Compound & Space group & System & Method & Result \\
\hline
rhombohedral MgHg$_2$ZnSe$_4$ & R3m, No. 160 & +1.6% axial strain in the [0001] direction & DFT (PBEsol) & energy relative to the unstrained structure 1.328 meV per atom; uniaxial stress σ (positive in tension) 1.018 GPa \\
trigonal ordered Sn$_{0.6}$Ge$_{0.4}$S$_2$ & P-3m1, No. 164 & ε$_{biax}$ = -2.4% in the (0001) plane, all other strains zero & DFT-LDA & energy relative to the unstrained structure 14.54 meV per atom; average in-plane stress (tensile positive) -4.935 GPa \\
tetragonal Ba$_2$HfS$_2$Se$_2$ & I4/mmm, No. 139 & ε$_{biax}$ = +2.4% in the (001) plane, all other strains zero & r2SCAN meta-GGA & energy relative to the unstrained structure 14.87 meV per atom; average in-plane stress (tensile positive) 3.214 GPa \\
rhombohedral stannous telluride (SnTe) & R-3m, No. 166 & ε$_{biax}$ = +1.5% in the (0001) plane, all other strains zero & optPBE-vdW & energy relative to the unstrained structure 3.643 meV per atom; average in-plane stress (tensile positive) 1.056 GPa \\
RbK3Na2As2 (rubidium potassium sodium arsenide) & P3m1, no. 156 & -3% [11-20] uniaxial strain, lateral dimensions fixed & DFT (PBEsol) & energy relative to the unstrained structure 3.314 meV per atom; uniaxial stress σ (positive in tension) -1.126 GPa \\
half-Heusler ScRhTe & - & (001) plane strained biaxially by +2.25% & r2SCAN meta-GGA & energy relative to the unstrained structure 12.01 meV per atom; average in-plane stress (tensile positive) 4.060 GPa \\
orthorhombic Ba$_6$NaCd$_2$In$_3$ & Immm, No. 71 & (010) plane strained biaxially by +2% & PET-OMAD-S (machine-learned potential) & energy relative to the unstrained structure 1.984 meV per atom; average in-plane stress (tensile positive) 0.411 GPa \\
MgHg3S2Te2 & R3m & -1% biaxial strain in the (0001) plane & r2SCAN meta-GGA & energy relative to the unstrained structure 1.462 meV per atom; average in-plane stress (tensile positive) -0.775 GPa \\
orthorhombic potassium metaniobate & - & strained +3.38% in shear between [001] and [100] & r2SCAN+D3(BJ)-ATM & energy relative to the unstrained structure 3.869 meV per atom; shear stress 2.957 GPa \\
tetragonal ZnHfN$_2$ & I-42d, No. 122 & (001) plane strained biaxially by +2.4% & PET-MAD-S 1.6 (machine-learned potential) & energy relative to the unstrained structure 6.899 meV per atom; average in-plane stress (tensile positive) 3.340 GPa \\
tetragonal Cu$_2$GaBTe$_4$ & I-4, No. 82 & +1% axial strain in the [100] direction & SevenNet-l3i5+D3(BJ) (machine-learned potential) & energy relative to the unstrained structure 0.264 meV per atom; uniaxial stress σ (positive in tension) 0.381 GPa \\
Ga3AlPAs3 & Pmm2 & +3% biaxial strain in the (001) plane, other dimensions held & GFN1-xTB (tight binding) & energy relative to the unstrained structure 16.11 meV per atom; average in-plane stress (tensile positive) 3.505 GPa \\
monoclinic Na$_2$LaBiTeS$_3$ & Pm, No. 6 & +1% axial strain in the [001] direction & r2SCAN meta-GGA & energy relative to the unstrained structure 0.475 meV per atom; uniaxial stress σ (positive in tension) 0.567 GPa \\
trigonal Si$_6$GeC$_5$ & P31m, No. 157 & strained +3% in shear between [1-100] and [0001] & DFT-LDA & energy relative to the unstrained structure 3.993 meV per atom; shear stress 3.725 GPa \\
trigonal Cd$_2$Mg$_2$SeTe$_3$ & P3m1, No. 156 & strained +4.5% in shear between [1-100] and [11-20] & r2SCAN meta-GGA & energy relative to the unstrained structure 2.844 meV per atom; shear stress 0.620 GPa \\
alpha-germanium(II) telluride & - & -0.5% axial strain in the [1-100] direction & MACE-MPA-0 (machine-learned potential) & energy relative to the unstrained structure 0.100 meV per atom; uniaxial stress σ (positive in tension) -0.232 GPa \\
In2GaAlAs3P & Cm & -2% biaxial strain in the (001) plane & MACE-MPA-0+D3(BJ) (machine-learned potential) & energy relative to the unstrained structure 5.820 meV per atom; average in-plane stress (tensile positive) -1.907 GPa \\
BaZnO2 & Cmcm & -0.5% biaxial strain in the (001) plane & rigid-ion Morse (force field) & energy relative to the unstrained structure 0.495 meV per atom; average in-plane stress (tensile positive) -1.042 GPa \\
orthorhombic AlInSbBi & Pmm2, No. 25 & (010) plane strained biaxially by -1.6% & vdW-DF2 & energy relative to the unstrained structure 4.017 meV per atom; average in-plane stress (tensile positive) -1.047 GPa \\
rock-salt BaO & Fm-3m & +1.5% shear strain between [001] and [110] & DFT (PBEsol) & energy relative to the unstrained structure 0.489 meV per atom; shear stress 0.513 GPa \\
tetragonal ordered Sc$_{0.5}$Al$_{0.5}$N & I4$_1$/amd, No. 141 & ε$_{biax}$ = -4.5% in the (110) plane, all other strains zero & mBEEF & energy relative to the unstrained structure 85.72 meV per atom; average in-plane stress (tensile positive) -33.90 GPa \\
stishovite (silicon(IV) oxide) & - & -2% axial strain in the [100] direction & r2SCAN meta-GGA & energy relative to the unstrained structure 3.670 meV per atom; uniaxial stress σ (positive in tension) -7.170 GPa \\
tetragonal Fr$_2$CdH$_4$ & I4/mmm, No. 139 & strained +3.6% in shear between [001] and [110] & DFT (PBEsol) & energy relative to the unstrained structure 0.544 meV per atom; shear stress 0.244 GPa \\
trigonal HfZr$_2$S$_2$Se$_4$ & P3m1, No. 156 & (0001) plane strained biaxially by +0.75% & PET-OMAD-S+D3(BJ) (machine-learned potential) & energy relative to the unstrained structure 1.026 meV per atom; average in-plane stress (tensile positive) 0.991 GPa \\